Computed values

Task: estimate the hybrid DFT (HSE06) result for the (0001) surface of Co in P6/mmm (3.2 Å film) (remark: doubtful: the cells may be in different spin or electronic states, so their differences needn't come from the stated change).
Answer: electronic density of states near the Fermi level (within about 0.2 eV) 0.223 states/eV per atom, spin polarization near EF 18.33 % and maximum atom-resolved spin moment 2.288 μB

Task: estimate the DFT (r2SCAN) result for a thin film exposing the (101) face of calcium germanide CaGe3 (about 13 Å thick).
Answer: electronic density of states near the Fermi level (within about 0.2 eV) 0.379 states/eV per atom

Task: estimate the DFT (PBEsol) result for the PtSeTe (11-20) surface in P3m1 (9.9 Å film).
Answer: electronic density of states near the Fermi level (within about 0.2 eV) 0.310 states/eV per atom

Q: What does DFT (PBEsol) give for the (110) surface plane of Sc-Zr-Ag compound Sc2Zr2Ag in I4/mmm (6.7 Å film)?
A: The electronic density of states near the Fermi level (within about 0.2 eV) is 1.275 states/eV per atom.

Q: What does DFT (r2SCAN) give for ScAuIn in P-62m?
A: The electronic density of states near the Fermi level (within about 0.2 eV) is 0.261 states/eV per atom.

Task: estimate the DFT (PBEsol) result for the (010) surface plane of Ag-Cu-Au-Sn compound AgCuAu2Sn2 in Cmme (19.9 Å film).
Answer: electronic density of states near the Fermi level (within about 0.2 eV) 0.372 states/eV per atom

Q: What does hybrid DFT (HSE06) give for a thin film exposing the (110) face of Cr-Al compound Cr4Al (about 9 Å thick ({310} on the underlying cubic axes))?
A: The electronic density of states near the Fermi level (within about 0.2 eV) is 0.288 states/eV per atom.

Task: estimate the hybrid DFT (HSE06) result for the (100) surface plane of zirconium aluminum silicide ZrAl2Si in I4/mmm (5.7 Å film) (remark: doubtful).
Answer: electronic density of states near the Fermi level (within about 0.2 eV) 0.355 states/eV per atom

Q: What does DFT (PBEsol) give for the (001) surface plane of gadolinium ruthenium boride GdRu2B2 in Fddd (7.3 Å film)?
A: The electronic density of states near the Fermi level (within about 0.2 eV) is 0.364 states/eV per atom, the spin polarization near EF is 2.82 % and the maximum atom-resolved spin moment is 6.955 μB.

Task: estimate the rev-vdW-DF2 result for a sheet of Hf3VTe8 in R-3m (2 layers).
Answer: electronic density of states near the Fermi level (within about 0.2 eV) 0.478 states/eV per atom and spin polarization near EF 62.14 %

Task: estimate the DFT (PBEsol) result for the (010) surface plane of V-Cu compound V9Cu in Cmmm (5.9 Å film).
Answer: electronic density of states near the Fermi level (within about 0.2 eV) 1.352 states/eV per atom

Q: What does DFT (r2SCAN) give for the (110) surface plane of Co-Ni compound Co4Ni in I4/m (7.7 Å film)?
A: The electronic density of states near the Fermi level (within about 0.2 eV) is 0.740 states/eV per atom, the spin polarization near EF is -65.23 % and the maximum atom-resolved spin moment is 2.121 μB.